Computed values

Task: estimate the r2SCAN+D3(BJ) result for Sn2S3Se (space group C2/m) (-1% biaxial strain in the (001) plane) (remark: doubtful).
Answer: effective mass of electrons 0.39 m_e

When KCN (Fm-3m) is measured, the formation enthalpy is -113 kJ/mol (298 K).
Q: What does HSE06 give for rhombohedral potassium cyanide (space group R3m)?
A: The heat of formation is -0.27 eV atom⁻¹.

Task: estimate the GGA-PBEsol result for Mg4RhPdGe2 (space group P-6m2).
Answer: computed E_gap 0.00 eV

Q: What does PET-OMAD-S (machine-learned potential) give for tetragonal Cs₂TlInCl₆ (space group P4/mmm)?
A: The volume is 32.0 Å³/atom.

Q: What does rVV10 give for monoclinic C₂H₉N₁₁O₈ (space group C2/c) (under 1 GPa pressure)?
A: The lowest q = 0 optical phonon frequency ν_opt (minus sign if imaginary) is 23.57 1/cm.

Q: What does GGA-PBEsol give for Ge3Se4 (space group C2/m) (-0.8% biaxial strain in the (010) plane)?
A: The volume is 22.0 Å³/atom.

Task: estimate the WC result for orthorhombic HfNb₂P (space group Cmcm) ((001) plane strained biaxially by +4.5%).
Answer: average DOS within approximately ±0.2 eV of the Fermi level 0.460 states/eV per atom

Q: What does rev-vdW-DF2 give for PbAs2S4 (space group R-3m)?
A: The hole effective mass (harmonic mean over directions) is 1.372 m_e, the VRH shear modulus G is 27.54 GPa, the Young's modulus E in the Hill approximation is 68.05 GPa, the elastic stiffness constant C11 is 103.0 GPa and the elastic stiffness constant C12 is 32.90 GPa.

Task: estimate the evGW@r2SCAN result for monoclinic indium niobate (space group P2/c) (uniaxial strain ε = +0.5% along [010]).
Answer: strong-absorption onset (α = 10 μm⁻¹) 5.796 eV, reflectance R at λ = 589 nm 12.53 %, refractive index n (λ = 589 nm) 2.096, k (589 nm) 0.000, refractive index n (λ = 193 nm) 3.205 and k (193 nm) 0.799

Q: What does PET-OMAD-S (machine-learned potential) give for tetragonal CaCu₆Ga₂ (space group P4/mmm)?
A: The incompressibility is 91 GPa.

Q: What does EAM (force field) give for orthorhombic CuAg₅ (space group Cmmm) ((001) plane strained biaxially by -1.5%)?
A: The elastic strain energy is 2.142 meV per atom and the mean in-plane normal stress in the tension-positive convention is -1.532 GPa.

Q: What does HSE06 give for rhombohedral ordered Ga₀.₅Al₀.₅As (space group R3m)?
A: The computed E_gap is 1.90 eV.

Task: estimate the rigid-ion Morse (force field) result for Mg7MnO8 (space group P4/mmm) (-1% uniaxial strain along [110]).
Answer: volume 9.7 Å³/atom

Q: What does SevenNet-0 (machine-learned potential) give for ScGaN2 (space group R-3m) (on the lattice of InGaN2) (remark: without LO-TO splitting)?
A: The highest optical phonon frequency at Γ is 570 1/cm.

Task: estimate the r²SCAN result for tetragonal MgSn₂S₂Se (space group I4mm).
Answer: heat of formation -0.74 eV atom⁻¹

Q: What does GGA-PBEsol give for orthorhombic CrWB₈ (space group Pmn2₁) (under 4 GPa pressure)?
A: The average DOS within approximately ±0.4 eV of the Fermi level is 0.115 states/eV per atom.